DFT results

| Crystal | Symmetry | Case | Method | Remark | Result |
|---|---|---|---|---|---|
| Sc2Au3In | P-3m1 | neutral In-on-Sc antisite (next to 8 Au, 3 In and 3 Sc), 36-atom cell | r2SCAN meta-GGA | - | mean outward relaxation of the nearest neighbours around the defect 0.052 Å; maximum change in position of a host atom 0.635 Å |
| Co3Ni2Cu2 | R3m | - | PET-OMat-S (machine-learned potential) | - | K0 177 GPa |
| Cd6Zn2SSe7 | P3m1 | neutral Se vacancy (site 5 of 7), 48-atom cell | HSE06 hybrid DFT | - | mean outward relaxation of the nearest neighbours around the defect -0.342 Å; maximum change in position of a host atom 0.557 Å |
| Pu2O2S | P-3m1 | - | r2SCAN meta-GGA | - | magnetization M 2.00 μB/atom |
| CsHg2GaTe4 | I222 | (001) surface, 4.7 Å film | rMS-RPBEl | doubtful: it includes the strain energy of another functional's geometry | E_surf 0.02 J/m^2 |
| YCu3Ga2 | P63/mmc | (10-10) surface, 10.6 Å film | HISS | doubtful: it includes the strain energy of another functional's geometry | E_surf 1.58 J/m^2 |
| LaYAl2 | I4/mmm | - | MGGAC | - | N(E) within ~0.4 eV of EF 0.319 states/eV per atom |
| LiCd2GaSe4 | I-4 | substitutional lead on the lithium site, 1 in 4 | GGA-PBEsol | - | ΔE_sub 3.03 eV |
| PtTe5 | Cmmm | Sb substituting for Pt, 1 in 6 | r2SCAN meta-GGA | doubtful | ΔE_sub 1.12 eV |
| Ta3Cr | P4/mmm | - | GGA-PBEsol | - | N(E) within ~0.2 eV of EF 1.208 states/eV per atom; Fermi velocity averaged over the Fermi surface 4.416 10⁵ m/s |
| ScPtAg | P4/nmm | neutral Sc-on-Ag antisite, 24-atom cell | HSE06 hybrid DFT | - | N(E) within ~0.4 eV of EF 0.444 states/eV per atom |
| Sr2AuAl7 | P4mm | neutral interstitial gold, 40-atom cell, from the pure elements | optB88-vdW | doubtful: it includes the strain energy of another functional's geometry | E_form 1.21 eV |
| Po2Bi2S | R-3m | 2D slab, 1 layer | PET-MAD-S 1.6+D3(BJ) (machine-learned potential) | - | cleavage energy 0.37 J/m^2 |
| SrHfCu4Al2 | P-6m2 | neutral interstitial strontium, 32-atom cell, from the pure elements | r2SCAN meta-GGA | - | E_form 2.32 eV |
| MoSSe | R3m | 2D slab, 2 layers | r²SCAN+D3(BJ) | doubtful | E_vac − E_CBM 3.82 eV |
| (110) Ta4WMo surface | P4/mmm | 6.8 Å film | HSE12s+SOC | - | calculated VBM–CBM gap 0.00 eV |
| V3Cu2 | Fmmm | - | PET-OMat-S (machine-learned potential) | - | V/N 12.9 Å³/atom |
| V3Co7 | C2/m | - | HSE06 hybrid DFT | - | N(E) within ~0.4 eV of EF 0.412 states/eV per atom |
| CrIr4Ru | Amm2 | - | DFT-LDA | - | calculated VBM–CBM gap 0.00 eV |
| (110) anti-post-perovskite V3PN surface | - | 5.9 Å film | GGA-PBEsol | - | E_surf 2.45 J/m^2 |
| (100) lead diselenide surface | I4/mcm | 6.4 Å film | r2SCAN meta-GGA | - | E_surf 0.36 J/m^2 |
| Cd2Sn2PSb3 | C2 | Pb substituting for Sn, 1 in 8 | r2SCAN meta-GGA | - | ΔE_sub 0.41 eV |
| MgCo6GaC2 | Fm-3m | neutral carbon vacancy, 40-atom cell, from the pure elements | r2SCAN meta-GGA | - | E_form 0.98 eV |
| SrPb2Se3 | Immm | - | HSE06 hybrid DFT | - | calculated VBM–CBM gap 1.85 eV |